{"compound": "Si(111):H (1 H per top Si) + 1.7 HF/nm²", "system": "recoil ejection of F from the surface, PKA: F with 1 F–Si bond to the surface, depth from topmost atom: 0.10 Å, direction: outward normal, cell: 1.15 nm², temperature: 0 K", "method": "r2SCAN", "remark": "Bader's method divides the host's own bonds unreliably", "pre-recoil average Bader net charge of the silicon atoms bonded to it [e]": 2.07}